conversion of adsorbed CHICO and adsorbed oxygen into adsorbed CICO and adsorbed OH on Ru(0001) by harmonic transition-state theory on r2SCAN+rVV10//rev-vdW-DF2 (remark: the same calculation in rev-vdW-DF2 missed its lab check on barriers; further bonds break past the saddle) -> log10 of the forward rate constant in site⁻¹ s⁻¹ at 200 °C and unit coverages -32.7, log10 of the forward rate constant in site⁻¹ s⁻¹ at 300 °C and unit coverages -24.3, log10 of the forward rate constant in site⁻¹ s⁻¹ at 400 °C and unit coverages -18.3